When BiSbIn₂O₆ [Pmn2₁] is calculated with MACE-MPA-0 (machine-learned potential), the bulk modulus K is 117 GPa.